DFT results

PBE0@PBE predicts that monoclinic ZnSiS3 [Cc, monoclinic] (+1.5% [001] uniaxial strain) has a calculated energy band gap of 4.3 eV.
r²SCAN+D3(BJ) gives hexagonal BiBaLi [P-62m, hexagonal] (+1% [0001] uniaxial strain) a calculated energy band gap of 0.9 eV.